DFT results

DFT-r2SCAN predicts that a Ti-for-In substitution (Ti_In) in InP (charge-state-specific ground-state geometry) has a relaxation volume (charge +1, Fermi level at the valence band top) of -6.1 Å³, a relaxation volume (charge +1, Fermi level at the conduction band bottom) of 7.6 Å³, a slope of the formation energy with tensile biaxial strain in the (001) plane (charge +1, Fermi level at the valence band top) of 24 meV/% and a slope of the formation energy with tensile strain under uniaxial stress along [110] (charge +1, Fermi level at the valence band top) of 12 meV/%.